{"formula": "In2Sb2TeS3Se2", "sg": "Pm", "xc": "SCAN+rVV10", "electron effective mass [m_e]": 0.20}
{"formula": "RbKMgH4", "sg": "#107", "xc": "PBEsol+D3(BJ)", "electron effective mass [m_e]": 0.43}
{"formula": "YScF6", "sg": "#225", "xc": "PBEsol", "remark": "doubtful", "electron effective mass [m_e]": 1.91}
{"formula": "AuGeTaO5", "sg": "#15", "xc": "r²SCAN+D3(BJ)-ATM", "electron effective mass [m_e]": 0.57}
{"formula": "Sr2CdO2Br2", "sg": "#12", "xc": "WC", "electron effective mass [m_e]": 0.36}
{"formula": "KTlPdClBr3", "sg": "#6", "xc": "r2SCAN", "electron effective mass [m_e]": 0.83}
{"formula": "Na2CdZnF6", "sg": "#225", "xc": "PBEsol", "electron effective mass [m_e]": 0.46}
{"formula": "Be2CdSe2Te", "sg": "Cmc21", "xc": "PBEsol", "electron effective mass [m_e]": 0.35}
{"formula": "InGaAlP3", "sg": "Pmm2", "xc": "PBEsol", "remark": "doubtful", "electron effective mass [m_e]": 0.24}
{"formula": "ScIn2AlN4", "sg": "P2/m", "xc": "TM", "electron effective mass [m_e]": 0.16}
{"formula": "ScSb3Se4Te2", "sg": "#8", "xc": "LDA", "electron effective mass [m_e]": 0.29}
{"formula": "Sb2S2Se", "sg": "#166", "xc": "LDA", "electron effective mass [m_e]": 0.18}
{"formula": "In3Ga3P4As2", "sg": "#156", "xc": "r²SCAN-L", "electron effective mass [m_e]": 0.14}
{"formula": "Mg2SiGeAs4", "sg": "#82", "xc": "PBEsol", "remark": "doubtful", "electron effective mass [m_e]": 0.11}
{"formula": "PbZnS2", "sg": "Pmn21", "xc": "PBEsol", "electron effective mass [m_e]": 0.39}
{"formula": "Sr3NF3", "sg": "Pm-3m", "xc": "r²SCAN+D3(BJ)", "electron effective mass [m_e]": 0.43}
{"formula": "InGaAs2O8", "sg": "#71", "xc": "r2SCAN", "electron effective mass [m_e]": 0.22}
{"formula": "KAuH2", "sg": "R-3m", "xc": "TASK", "electron effective mass [m_e]": 0.65}
{"formula": "KRbPdH2", "sg": "#63", "xc": "PBEsol", "electron effective mass [m_e]": 0.31}
{"formula": "MgHg3S4", "sg": "#121", "xc": "TASK", "electron effective mass [m_e]": 0.17}
{"formula": "InAlSe2", "sg": "#15", "xc": "r2SCAN", "electron effective mass [m_e]": 0.26}
{"formula": "KInH2F4", "sg": "#97", "xc": "r2SCAN", "electron effective mass [m_e]": 0.90}
{"formula": "BaSr3Cl4F4", "sg": "#107", "xc": "r2SCAN", "electron effective mass [m_e]": 0.53}
{"formula": "Zn2AsI", "sg": "#122", "xc": "TASK", "electron effective mass [m_e]": 0.18}